Calculated properties

## monoclinic ordered Rb₀.₅K₀.₅FeSiO₄ [P2₁, monoclinic]
r2SCAN+U+rVV10 results
maximum on-site magnetic moment: 3.83 Bohr magnetons
μ_0M: 0.00 T
ferromagnetic stabilization energy relative to the lowest competing magnetic order: -9 meV per magnetic atom

## cubic Mn₃Fe₄Co₈Ge [Pm3̄m, cubic]
DFT-r2SCAN results
maximum on-site magnetic moment: 3.28 Bohr magnetons
μ_0M: 2.09 T
magnitude of the spin polarization at the Fermi level: 87 %
ferromagnetic stabilization energy relative to the lowest competing magnetic order: 251 meV per magnetic atom